Simulation summary

Compound & Space group & Case & Functional & Remark & Result \\
\hline
silicon & - & As–vacancy pair (E center) ($\mathrm{V_{Si}}$–$\mathrm{As_{Si}}$), in the lowest-lying minimum on its diffusion path & r2SCAN & a rival form or path lies close; this method missed its lab check & relaxation volume of the defect with charge 0 -13.6 Å³ \\
a-SiO$_2$ with a Si-CH$_3$ coverage of 4.1 nm⁻² & - & reaction MoCl5 → MoCl4(CH3)* + Cl* (in which the surface's Si-C bond parts, with what it took from the surface in brackets), surface cell area 1.45 nm² & HSE06-D3(BJ)//r²SCAN+rVV10 & r2SCAN+rVV10 missed its lab check on barriers; may include the release of crowding strain; one patch of a glass that a learned potential made; the slab may have a lower form & activation barrier from the adsorbed state 2.17 eV; saddle-point energy relative to the isolated reactants 1.42 eV \\
excess hydrogen atom in a-Cu$_{50}$Zr$_{50}$ & - & single-cell value, topmost saddle of the optimal percolation path, neighbors Zr (1.95 Å), Zr (1.97 Å), Zr (2.00 Å) & r2SCAN & a learned potential made the glass & imaginary vibrational frequency of H in the fixed host (lowest of three modes) 648 cm⁻¹; median of the three hydrogen vibration frequencies in the frozen-host approximation 1228 cm⁻¹; vibration frequency of the stiffest of the three hydrogen modes in a static host 1657 cm⁻¹ \\
a-InGaZnO$_4$ & - & Ga atom (neighbours O at 1.88, 1.89, 2.08 and 2.22 Å; H at 1.54 Å; nearest metal Zn at 2.90 Å; 1.54 Å from the defect) at interstitial H (charge -1; as H on metal; nearest metals Ga at 1.5 Å, Zn at 2.3 Å, Ga at 2.5 Å, Ga at 2.9 Å and Zn at 3.0 Å) & LAK on r²SCAN geometries & such values missed their lab check; a learned potential made the glass; the structure isn't a minimum in HSE06; usually not the lowest form at this charge & gallium-71 quadrupolar coupling C_Q -37.0 MHz; asymmetry parameter of the nuclear quadrupole interaction 0.41 \\
the gas-phase reaction RhH(CO)4 → RhH(CO)3 + CO & - & - & ωB97M-V//PBE0-D3(BJ) & not checked against measurements & ΔH_298K of reaction 63.9 kJ mol⁻¹ \\
CHCHCHCHCC/Cu(111) & - & - & r²SCAN+rVV10//rev-vdW-DF2 & the same calculation in rev-vdW-DF2 missed its lab check & E$_{form}$ using CH$_4$ gas and H$_2$ gas as references 9.64 eV \\
rutile germanium dioxide & P4$_2$/mnm, #136 & H–vacancy defect pair ($\mathrm{H_{i}}$–$\mathrm{V_{Ge}}$), charge-state-specific ground-state geometry & HSEsol & not checked against measurements & (2−/3−) level relative to the valence band maximum 1.68 eV; pressure coefficient of ε(-2/-3) − E$_V$ 9 meV/GPa; linear pressure coefficient of E$_{CBM}$ − ε(-2/-3) 43 meV/GPa \\
Ta at the coincidence interface of Ru(0001) with Ta-terminated WC-type TaN(0001) & - & solute coverage 1 atom per 1.01 nm², 16:13 coincidence cell, 13.9° rotation, TaN strained 2.2% and 2.2% & PBEsol & the same calculation in r2SCAN missed its lab check; an idealized interface, with no sites tried inside the TaN; the conductor would break within itself first & Δ(2γ_int) per solute atom in the Rice-Wang model, solute on the TaN fracture surface (negative = embrittling) 2.29 eV \\
RuCl(CO)$_3$* + AlH$_3$Cl* → RuHCl(CO)$_3$* + AlH$_2$Cl* on Ru(0001) & - & - & RPBE//rev-vdW-DF2 & only an estimate, as no saddle converged & activation barrier with respect to the separately adsorbed reactants 0.96 eV \\
wurtzite AlN doped with 8.33% Yb on the cation sites & - & relaxed lattice parameters and positions (zero stress), one Al$_{44}$Yb$_4$N$_{48}$ SQS, no configurational averaging & HSE06 & - & static dielectric constant in the c-plane, strain-clamped 8.17; static k value along c at fixed strain 10.01 \\
subsurface O_i in Pt(111) & - & 2.1 O atoms/nm², lowest-energy site within 2.15 Å below the surface & BEEF-vdW on rescaled rev-vdW-DF2 geometries & the same calculation in rev-vdW-DF2 missed its lab check on pure metals & energy change on absorbing O from H$_2$O(g) and releasing H$_2$(g) (negative if energetically favourable) 3.72 eV; energy relative to adsorbed O 2.47 eV \\
O_i in amorphous In$_2$O$_3$ & - & site that at defect charge 0 hosts a peroxo group, with three O–In bonds of 2.21, 2.45 and 2.57 Å from one O and two of 2.18 and 2.23 Å from the other & DD-PBE0 & a learned potential made the glass; not checked against measurements, and a related check on crystals missed; one site in one model & (0/2−) level's depth below the conduction band minimum 0.70 eV; (0/2−) level relative to the valence band maximum 1.94 eV \\
fluorinated m-ZrO$_2$(-111), F areal density 18.0 × 10¹⁴ cm⁻² & - & ligand transfer F* + SiCl4 → Cl* + SiFCl3, which hands Cl to a top Zr atom (originally bonded to 5 F and 3 O), 1.33 nm² supercell & RPBE//r²SCAN+rVV10 & not checked against measurements; includes a rearrangement after desorption; the starting site has a lower form; the surface is metastable, as it has a lower form & reaction energy of the product desorption step -1.54 eV \\
NH$_2$* → NH* + H* on the Si-terminated C54-TiSi$_2$(111) surface & - & - & RPBE//rev-vdW-DF2 & not checked against measurements & energy of reaction with all species adsorbed separately 0.22 eV \\
the gas-phase dissociative ionization e⁻ + GeCl3(NC4H8) → GeCl3 + NC4H8⁺ (rearranged) + 2 e⁻ & - & ligand: pyrrolidino & B2GP-PLYP-D3(BJ)//ωB97X-D3(BJ) & not checked against measurements & thermochemical reaction threshold ΔE(0 K) 8.34 eV \\
hydroxylated m-HfO$_2$(001) with 7.6 bridging OH/nm² & - & band of the bend of OH bonded to two Hf (the 3rd highest in wavenumber of 3 such; 2 modes per cell) at the reacting site after the step O-H* + SiMe3(NMe2) → O-SiMe3* + HNMe2, 1.1 nm² surface cell & r²SCAN+rVV10 & such values missed their lab check in r2SCAN+rVV10; the product may have lower forms & mean harmonic wavenumber weighted by IR intensity 705 cm⁻¹; harmonic frequency ω of the deuterated analog (D for H) 534 cm⁻¹ \\
the gas-phase dissociative electron attachment e⁻ + GeMeF → GeMe + F⁻ & - & - & ωB97M-V//ωB97X-D3(BJ) & not checked against measurements & thermochemical reaction threshold ΔE(0 K) 2.12 eV \\
gas-phase reaction Al(CH3CH(CH3)O)(CH3)2 + Si(OCH3)(OSiH3)3 → Al(CH3O)(CH3)2 + Si(OSiH3)3(OCH(CH3)2) & - & second reactant: a molecular model of a methoxy group; surface modeled: silica & ωB97X-D3(BJ) & - & length of the reacting Al–O bond in the first reactant 1.70 Å; Mayer bond order (MBO) of the reactive Al–O bond in the first reactant 1.14; Hirshfeld stockholder charge of the first reactant's aluminum atom 0.61 e; d(Si–O) of the reacting bond in the second reactant 1.62 Å; BO_Mayer(Si–O) of the reacting bond in reactant 2 1.24; Hirshfeld partial charge on Si at the reaction site of the second reactant 0.6 e \\
lithium interstitial in hydrogenated SiCN glass, 21 at.% hydrogen & - & ε$_F$ = E$_g$/2, referenced to the VBM & DD-PBE0 on r²SCAN geometries & not checked against measurements; the glass is a bond-switching model; no lower charge was tried; the guest binds to a flaw of the glass in some cells & most stable charge state 1 e \\
titanium nitride & Fm-3m, #225 & Cl diffusing interstitially, at rest Cl takes a site of N and pushes that atom out, under 1 bar each of HCl and H2, as if the solution stayed dilute and no compound formed & r²SCAN + harmonic transition-state theory & not checked against measurements; the small cell strains the interstitial, raising its energy; the small cell strains the saddle, raising its energy & log₁₀[Φ/(atoms m⁻¹ s⁻¹)] at 100 °C -147.6; log₁₀[Φ/(atoms m⁻¹ s⁻¹)] at 400 °C -74.2; log₁₀[Φ/(atoms m⁻¹ s⁻¹)] at 800 °C -40.1 \\
a-Ga$_2$O$_3$ & - & Ga atom (bonded to 5 O at 1.89 to 2.11 Å), no defects, quench #3 & r2SCAN & such values missed their lab check; a learned potential made the glass & gallium-71 quadrupolar coupling C_Q 18.1 MHz; asymmetry parameter of the nuclear quadrupole interaction 0.77 \\
reaction CHNH$_2$* → NH$_2$* + CH* on Si-terminated PtSi(011) (axes b < a < c) & - & - & RPBE//rev-vdW-DF2 & - & activation barrier relative to the adsorbed reactant 1.32 eV \\
HCO adsorbed on Ni-terminated δ-Ni2Si(100) (axes b < a < c) & - & - & rev-vdW-DF2 & this method missed its lab check & ΔE$_f$ (vs. CH$_4$(g), H$_2$O(g), H$_2$(g)) 1.42 eV \\
amorphous indium gallium zinc oxide with an atomic ratio of In:Ga:Zn = 2:3:1 & - & O atom (bonded to 2 In and 1 Ga at 1.85 to 2.10 Å), no defects, quench #1 & HSE06 on r²SCAN geometries & such values missed their lab check; a learned potential made the glass & ¹⁷O C_Q 6.41 MHz \\